Simulation summary

Within r²SCAN+rVV10 on rescaled rev-vdW-DF2 geometries, subsurface interstitial F under the Mo(110) surface (the most weakly bound atom of an adsorbed layer of 10.7 F atoms/nm² (6 per cell), with the others left on the surface, most stable site 2.15 to 4.3 Å deep) (remark: the same calculation in rev-vdW-DF2 missed its lab check on pure metals) is found to have an energy relative to F on the surface of 4.95 eV.